First-principles data

* a-InGaZnO4 (cooling rate 270 K/ps), O atom (bonded to 1 In, 1 Ga and 2 Zn; 2.49 Å from the defect) at interstitial H (charge +1; as a hydroxyl; nearest metals Ga at 2.4 Å, Zn at 2.4 Å, Zn at 2.6 Å, Zn at 2.9 Å and Zn at 3.2 Å): HSE06 on r2SCAN geometries (remark: such values missed their lab check; a learned potential made the glass) ¹⁷O quadrupole coupling constant (C_Q) 2.59 MHz